Calculated properties

4H-silicon carbide (P6$_3$mc, hexagonal), complex of As incorporated on the Si sublattice and vanadium incorporated on the Si sublattice, 4H polytype, charge 0, spin 1, on the hexagonal site of Si and the quasi-cubic site of Si, about Cs symmetry, nucleus: Si with 4 C at 1.84 to 1.90 Å, 3.1 Å from the atom with the most spin, mean of 2 alike; r²SCAN on HSE06 geometries (remark: the isotropic part lacks core polarization); ²⁹Si isotropic hf coupling (A$_{xx}$ + A$_{yy}$ + A$_{zz}$)/3 -16.8 MHz; A$_{dip}$(²⁹Si) (A∥ = A$_{iso}$ + 2A_dip) -0.97 MHz
diamond cubic Si (Fd-3m), Ga on Si's site next to S on Si's site, charge 0, spin 1/2, about C3v symmetry, nucleus: Si with 4 Si at 2.35 to 2.37 Å, 3.78 Å from the atom with the most spin, mean of 6 alike; r²SCAN on HSE06 geometries (remark: probably depends on the cell's size; the isotropic part lacks core polarization); ²⁹Si isotropic hf coupling (A$_{xx}$ + A$_{yy}$ + A$_{zz}$)/3 -17.2 MHz; A$_{dip}$(²⁹Si) (A∥ = A$_{iso}$ + 2A_dip) -0.93 MHz